DFT results

At the r2SCAN level, Be<sub>3</sub>O<sub>4</sub>Pb (P-62c) shows a net magnetization of 0.0 μB/atom.
At the the study of a defect (r2SCAN, against HSE06's band edges) level, an interstitial hydrogen atom (H<sub>i</sub>) in Mg<sub>13</sub>S<sub>12</sub>Te (C2/m) shows a defect formation energy (DFE) with E<sub>F</sub> at the center of the band gap, under defect-favoring growth conditions of 1.75 eV.
According to r2SCAN with the RPA's correction, a neutral missing yttrium atom (VY) in Ir<sub>6</sub>SiY<sub>2</sub> (Fm-3m) has a formation energy of a neutral Y vacancy including the random phase approximation correction of 6.75 eV.
At the r2SCAN level, AlCuF<sub>6</sub> (R-3) shows a crystal density of 4.00 g cm⁻³, an energy relative to competing phases of 36 meV atom⁻¹ and a cohesive energy of 4.32 eV atom⁻¹.